DFT results

| Compound | Space group | Theory | Formation energy [eV per atom] |
|---|---|---|---|
| VClBr3 | Pmn21 | rev-vdW-DF2 | -1.10 |